DFT results

Calculations on InTaOBr4 [C2] with r2SCAN+rVV10 yield an E_f of -1.40 eV atom⁻¹.
With rVV10, we obtain for TaO2(OCN) [Pc] an E_f of -1.75 eV atom⁻¹.